1. WBeSi10C12 in P-42m: DFT-r2SCAN shear modulus 165 GPa, Young's modulus 396 GPa